ωB97M-V//ωB97X-D3(BJ) run on gas-phase dissociation Hf(OMe)4(NMe3)⁺ (in loosely held pieces) → Hf(OMe)4 + NMe3⁺ (remark: not checked against measurements) finished: 0 K dissociation energy = 0.77 eV
ωB97M-V//ωB97X-D3(BJ) run on gas-phase dissociation InCl2(hfac)⁺ → InCl2⁺ + hfac, hfac: hexafluoroacetylacetonato (remark: not checked against measurements) finished: 0 K dissociation energy = 2.06 eV
ωB97M-V//ωB97X-D3(BJ) run on gas-phase dissociation MnCp(CO)2(PF3)⁻ → MnCp(CO)2 + PF3⁻ (remark: not checked against measurements; the double hybrid and the other functionals disagree; a ground state's spin is unsure) finished: 0 K dissociation energy = 2.51 eV
ωB97M-V//ωB97X-D3(BJ) run on gas-phase dissociation InCl2(hfac)⁻ → InCl2⁻ + hfac, hfac: hexafluoroacetylacetonato (remark: not checked against measurements) finished: 0 K dissociation energy = 3.08 eV